Calculations on Pt on Al's site in wurtzite AlN (P63mc) (charge 0, spin 3/2, about C3v symmetry, nucleus: N with 4 Al at 1.89 to 1.91 Å, 3.11 Å from the atom with the most spin) with r²SCAN on HSE06 geometries (remark: in a test radical the isotropic part was over 25% off the all-electron value) yield an a_iso(¹⁴N) of 2.38 MHz and an axial part b of the ¹⁴N hyperfine interaction (A∥ = a_iso + 2b) of 0.51 MHz.